Calculated properties

formula, space group, system, functional, remark, result, measured
Cu2Co2MgCa, "Imm2, #44", "double counting: fixed, bands: pbesol, kelvin: 600", PBEsol+DMFT at 600 K with a fixed double counting, -, "smaller of the magnetic-ion shares of the valence and conduction band edge states in DMFT, taken as 0 when no gap exists or a wide band sets it 0.00 %", -
majindeite (Mo3Mg2O8), -, -, HSE, -, E_form -2.26 eV/atom, -
TlAsO3, "P21, #4", -, HSE, -, calculated direct gap Eg^dir 4.35 eV, -
Pt3P4, "Cc, #9", -, r2SCAN+rVV10, -, net magnetic moment μ 0.00 μB/atom, -
Nb3AlO6, "R3m, #160", -, r²SCAN, -, density ρ 5.61 g cm⁻³; energy above the lowest-energy combination of other phases 73 meV atom⁻¹; atomization energy per atom 6.69 eV/atom; total density of states (TDOS) at EF 0.18 per eV per atom, -
Be5Zn7Si6O24, "P1, #1", -, HSE, -, calculated band gap 5.74 eV, -
Ge2TeS6, "C2, #5", -, r2SCAN+rVV10, -, average volume per atom 24.9 Å³ per atom, -
GaNi6Co, "P4/mmm, #123", -, r²SCAN, -, energy above the lowest-energy combination of other phases 18 meV atom⁻¹; atomization energy per atom 4.56 eV/atom; total density of states (TDOS) at EF 0.90 per eV per atom, -
SnInSiN3, "P21, #4", -, r2SCAN+rVV10, -, density ρ 5.89 g cm⁻³; energy above the lowest-energy combination of other phases 97 meV atom⁻¹; atomization energy per atom 4.70 eV/atom, -
NiCo4, "R-3m, #166", -, r²SCAN, -, average volume per atom 10.7 Å³ per atom, -
Pt2HfMgSb2, "P-4m2, #115", -, r2SCAN+rVV10, -, bulk elastic modulus 126 GPa, -
Cu3FeRh4O9, P-6m2, -, r2SCAN+U, the magnetic order is undecided, largest atomic magnetic moment 3.71 μ_B; magnetic energy difference ΔE = E_other − EFM (lowest-energy other order) -324 meV per magnetic atom, -
Cr3TiEuAs5, "P3m1, #156", -, r²SCAN, -, E_form -0.73 eV/atom, -
CrBi2SbS6, "P21/m, #11", -, r2SCAN+rVV10, -, calculated band gap 1.29 eV, -
AlFe4La2Si3, "Amm2, #38", -, r²SCAN, -, E_form -0.38 eV/atom, -
Tc2LaKO6, "R32, #155", -, r²SCAN, -, calculated band gap 1.44 eV, -
Rh2O3(II)-type Fe2O3, -, -, r2SCAN+U+rVV10, -, E_form -1.66 eV/atom, "Fe2O3 (hematite, R-3c): formation enthalpy = -822 kJ/mol, or -1.7 eV/atom"
HfAlInO5, "P2/m, #10", -, r2SCAN+rVV10, -, density ρ 6.57 g cm⁻³; atomization energy per atom 6.44 eV/atom, -
double perovskite IrNiLa2O6, -, -, r2SCAN+U, -, E_form -2.49 eV/atom, -
SrAlO2F, P1, -, r²SCAN, -, net magnetic moment μ 0.00 μB/atom, -
LiO2, "Cccm, #66", -, HSE, -, calculated band gap 2.46 eV, -
TaO6C2, "C2/m, #12", -, r2SCAN+rVV10, -, average volume per atom 12.9 Å³ per atom, -
Cu2Se3, P21/m, -, HSE06+D3, -, density ρ 5.63 g cm⁻³, -
W3HgO9, "P63cm, #185", -, HSE, -, calculated band gap 0.92 eV, -
Ga3Mn2, "I4/mmm, #139", -, r²SCAN, -, density ρ 7.29 g cm⁻³; energy above the lowest-energy combination of other phases 89 meV atom⁻¹; atomization energy per atom 3.11 eV/atom; total density of states (TDOS) at EF 0.29 per eV per atom, -
Fe2AcGe2, "I4/mmm, #139", -, r²SCAN, -, density ρ 8.20 g cm⁻³; atomization energy per atom 4.49 eV/atom; total density of states (TDOS) at EF 0.534 per eV per atom, -
Ni9Ge, P4/mmm, -, GGA-PBEsol, -, shear modulus G 80 GPa; Young's modulus E 213 GPa, -
VYI5, "P-3, #147", -, r2SCAN+U+rVV10, -, calculated direct gap Eg^dir 2.26 eV, -
Zr2NiLa4N7, "Immm, #71", "double counting: fixed, bands: r2scan, kelvin: 600", "r2SCAN+DMFT at 600 K with a fixed double counting, paramagnetic", -, "gap in the paramagnetic DMFT spectral function 0.0 eV; max. long-lived local moment mz (DMFT, PM phase) 0.39 μ_B; largest unscreened (instantaneous) local moment along one axis within DMFT 1.08 μ_B", -
FeK3O2, "P41212, #92", -, r²SCAN, -, largest atomic magnetic moment 2.50 μ_B; saturation magnetisation μ_0M_s 0.00 T; magnetic energy difference ΔE = E_other − EFM (lowest-energy other order) -6 meV per magnetic atom, -
Bi4As2S3, "P-3m1, #164", -, HSE06+D3, -, density ρ 7.86 g cm⁻³, -
Al2ZnSiO6, "Cmce, #64", -, r²SCAN, -, average volume per atom 9.4 Å³ per atom, -